- La2MgCu3 in P-3m1, No. 164: DFT-r2SCAN interband ε2 at 3 eV 9.4, interband ε2 at 5 eV 6.8